Computed values

half-Heusler LiAlGe was studied in r²SCAN, where its ε∞ equals 13.5, its vibrational part of the static dielectric constant equals 3.42, its refractive index n equals 3.67, its linear birefringence equals 0.000, its optical reflectivity at photon energies below Eg equals 0.327 and its electronic polarizability equals 10.2 Å³ per formula unit. Within r²SCAN with spin–orbit coupling, p-type transport in NaIO2F2 [Cmcm] is found to have a Seebeck coefficient α for a doping density of 1e+18/cm³ at 300 K of 804 uV/K, a Seebeck coefficient α for a doping density of 1e+19/cm³ at 300 K of 606 uV/K, a Seebeck coefficient α for a doping density of 1e+20/cm³ at 300 K of 408 uV/K and a Seebeck coefficient α for a doping density of 1e+21/cm³ at 300 K of 207 uV/K. RbBiS2 [R-3m] was studied in HSE06, where its ε∞ equals 6.72, its refractive index n equals 2.59, its linear birefringence equals 0.689, its optical reflectivity at photon energies below Eg equals 0.197 and its electronic polarizability equals 17.8 Å³ per formula unit. Within r²SCAN, ScIn(AsO4)2 [I-4m2] is found to have a position of the strongest infrared absorption band of 780 1/cm, an IIR of the strongest band of 3362 km/mol, a total IR intensity of 8721 km/mol and a highest LO frequency of the IR-active modes of 938 1/cm. Co3InSnS2 [R-3m] was studied in r²SCAN, where its Fröhlich binding energy for holes equals 8 meV and its electron Fröhlich polaron binding energy equals 13 meV. Within r²SCAN, sodium hexafluoroaluminate (Na3AlF6) [P2_1/c] is found to have a constant-volume specific heat (Cv, 298 K) of 0.988 J g⁻¹ K⁻¹. The Ba 3d5/2 photoelectron line of benitoite-type BaSi4O9 was studied in HSE06, where its BE relative to the VBM equals 773.86 eV. MnIn3O6 [R-3] was studied in r²SCAN+U (remark: without LO-TO splitting), where its highest Γ-point phonon frequency equals 624 1/cm. Within r²SCAN, Ba2CuWO6 [I4/mmm] is found to have a one-dimensional rms displacement of Ba atoms at 298 K of 0.081 Å, a one-dimensional rms displacement of Cu atoms at 298 K of 0.075 Å, a one-dimensional rms displacement of W atoms at 298 K of 0.059 Å and a one-dimensional rms displacement of O atoms at 298 K of 0.089 Å. Within r²SCAN+U and HSE06, SrLaMnNbO6 [Pc] is found to have an elastic constant C44 of 81.9 GPa, an elastic constant C55 of 73.8 GPa, an elastic constant C66 of 54.8 GPa, an elastic constant C15 of 1.4 GPa, an elastic constant C25 of -4.0 GPa and an elastic constant C35 of 4.8 GPa. BaSrMgBi2 [Cmc2_1] was studied in r²SCAN with spin–orbit coupling (remark: The undoped crystal's own electrons and holes change the coefficient by 10 μV/K or more up to 10¹⁹ per cm³ at 600 K and up to 10¹⁹ at 900 K, and the second set's often at heavier doping and lower temperature too. Those values, of which some even have their sign reversed, hang on the gap, and on giving electrons and holes the same relaxation time. r2SCAN usually makes a gap too narrow. HSE06 gives these bands a gap of 0.32 eV), where its intrinsic electron or hole concentration at 300 K equals 2.5e+16 per cm³, its intrinsic electron or hole concentration at 600 K equals 1.1e+18 per cm³ and its intrinsic electron or hole concentration at 900 K equals 5.9e+18 per cm³. Li3LaAs2 [P-3m1] was studied in r²SCAN, where its Li–As nearest-neighbor distance equals 2.61 Å, its dNN(Li–Li) equals 2.69 Å and its La–As nearest-neighbor distance equals 3.11 Å. Within HSE06 with spin–orbit coupling, holes in La6Ge3S14 [P3] is found to have a Seebeck coefficient α for a doping density of 1e+18/cm³ at 300 K of 611 uV/K, a Seebeck coefficient α for a doping density of 1e+19/cm³ at 300 K of 413 uV/K, a Seebeck coefficient α for a doping density of 1e+20/cm³ at 300 K of 214 uV/K and a Seebeck coefficient α for a doping density of 1e+21/cm³ at 300 K of 19 uV/K. Within r²SCAN, Zn4InGaO7 [P6_3/mmc] (evaluated at temperature T = 300 K) is found to have a third-order force as a percentage of the second-order force for classical thermal displacements of 18, a 100 × τ_4ph⁻¹/τ_total⁻¹ for heat-carrying modes of 8 and a percentage contribution of tunneling to thermal conductivity of 1. Within r²SCAN with spin–orbit coupling, p-type transport in SrBiBS4 [C2/m] is found to have a Seebeck coefficient α for a doping density of 1e+18/cm³ at 900 K of 654 uV/K, a Seebeck coefficient α for a doping density of 1e+19/cm³ at 900 K of 457 uV/K, a Seebeck coefficient α for a doping density of 1e+20/cm³ at 900 K of 263 uV/K and a Seebeck coefficient α for a doping density of 1e+21/cm³ at 900 K of 98 uV/K. P-type transport in Cu2MgO4 [I4_1/a] was studied in r²SCAN with spin–orbit coupling (remark: The undoped crystal's own electrons and holes change the coefficient by 10 μV/K or more up to 10¹⁸ per cm³ at 600 K and up to 10¹⁹ at 900 K, and the second set's often at heavier doping and lower temperature too. Those values, of which some even have their sign reversed, hang on the gap, and on giving electrons and holes the same relaxation time. r2SCAN usually makes a gap too narrow; The holes are so heavy that they may hop rather than move in bands, which the calculation assumes), where its Seebeck coefficient α for a doping density of 1e+18/cm³ at 900 K equals -331 uV/K, its Seebeck coefficient α for a doping density of 1e+19/cm³ at 900 K equals 183 uV/K, its Seebeck coefficient α for a doping density of 1e+20/cm³ at 900 K equals 458 uV/K and its Seebeck coefficient α for a doping density of 1e+21/cm³ at 900 K equals 269 uV/K. Within HSE06 with spin–orbit coupling, p-type transport in silver zinc tin sulfide (Ag2ZnSnS4) [I-42m] is found to have a Seebeck coefficient α for a doping density of 1e+18/cm³ at 600 K of 664 uV/K, a Seebeck coefficient α for a doping density of 1e+19/cm³ at 600 K of 466 uV/K, a Seebeck coefficient α for a doping density of 1e+20/cm³ at 600 K of 273 uV/K and a Seebeck coefficient α for a doping density of 1e+21/cm³ at 600 K of 120 uV/K. Sr2ScAlS5 [Cmc2_1] (evaluated at temperature T = 300 K) was studied in r²SCAN, where its median vg (heat carriers, lowest-κ direction) equals 2.3 km/s and its median τph (heat carriers, lowest-κ direction) equals 18 ps. La2TeS2 [Immm] was studied in r²SCAN+rVV10, where its mean phonon frequency ⟨ω⟩ for La atoms equals 111 1/cm, its mean phonon frequency ⟨ω⟩ for Te atoms equals 79 1/cm and its mean phonon frequency ⟨ω⟩ for S atoms equals 214 1/cm. P-type transport in BaCa2BiAs [P4mm] was studied in r²SCAN with spin–orbit coupling, where its Seebeck coefficient α for a doping density of 1e+18/cm³ at 300 K equals 531 uV/K, its Seebeck coefficient α for a doping density of 1e+19/cm³ at 300 K equals 335 uV/K, its Seebeck coefficient α for a doping density of 1e+20/cm³ at 300 K equals 156 uV/K and its Seebeck coefficient α for a doping density of 1e+21/cm³ at 300 K equals 60 uV/K. Within r²SCAN, InGaWO6 [P-31c] (evaluated at temperature T = 300 K) is found to have a phononic part of the thermal conductivity of 6.5 W/m·K, a κ_lat without phonon-isotope scattering of 6.5 W/m·K, a lattice thermal conductivity κL for 100 nm grains of 4.1 W/m·K, a lattice thermal diffusivity (D_lat) of 2.4 mm²/s, a volumetric specific heat at constant volume of 2.73 MJ/(m³ K) and a specific-heat-weighted anharmonic phonon linewidth in percent of frequency of 2.8. Electrons in BaSrZr2O6 [Cmmm] was studied in r²SCAN with spin–orbit coupling, where its Seebeck coefficient α for a doping density of 1e+18/cm³ at 900 K equals -662 uV/K, its Seebeck coefficient α for a doping density of 1e+19/cm³ at 900 K equals -464 uV/K, its Seebeck coefficient α for a doping density of 1e+20/cm³ at 900 K equals -274 uV/K and its Seebeck coefficient α for a doping density of 1e+21/cm³ at 900 K equals -122 uV/K. TiP-type ZrAs [P63/mmc] was studied in r²SCAN, where its Drude plasma energy equals 2.9 eV, its root-mean-square Fermi velocity equals 0.44 ×10⁶ m/s, its ħω_ln equals 17 meV, its ħω̄_2 equals 20 meV, its λ⟨ω²⟩ equals 100 meV² and its phonon energy at which the cumulative electron-phonon coupling λ(ω) reaches half its total equals 18 meV. Within r²SCAN, La2IrAu3Ge4 [P4mm] is found to have a phonon energy at which the cumulative resistivity at 77 K reaches 50% of its total of 7.2 meV.